First-principles data

- Cl–Si(100)(2×1) with one Si–Cl bond per dimer atom, surface Si atom (bonded to 3 Si, and to Si of the adsorbate; 1.9 Å below the adsorbate-free surface's top heavy atom) beside reacted SiCl2 (turned into Cl3Si (with Cl from the slab, on Si)), adsorption density 0.85 nm⁻²: r²SCAN+rVV10 (remark: other products may be lower) lower end of the Si–Si bond-length range 2.37 Å, longest Si–Si bond 2.42 Å, d(Si–Si) to the adsorbate 2.35 Å